First-principles data

Formula, Space group, Case, Method, Remark, Result
CrCuInAl, P4mm, -, PBE, not the ground state, density of states within about 0.2 eV of the Fermi level 0.457 states/eV per atom; mean Fermi velocity 4.290 10⁵ m/s; spin polarisation near the Fermi level -25.89 %; largest spin moment on one atom 2.424 μB
Ti2V2Si3Ge, Pm, -2.4% uniaxial strain along [100], PBE, -, "density of states within about 0.2 eV of the Fermi level 0.723 states/eV per atom; energy relative to the unstrained cell 6.982 meV/atom; uniaxial stress, positive in tension -6.476 GPa"
AuCuSn2, Pmma, -3% [010] uniaxial strain, PBE+rVV10L, -, density of states within about 0.2 eV of the Fermi level 0.366 states/eV per atom
MnFeNi6, P4/mmm, +0.75% (001) biaxial strain, PBE, -, "density of states within about 0.2 eV of the Fermi level 0.721 states/eV per atom; spin polarisation near the Fermi level -42.85 %; largest spin moment on one atom 3.376 μB; energy relative to the unstrained cell 0.827 meV/atom; mean in-plane stress, positive in tension 1.701 GPa"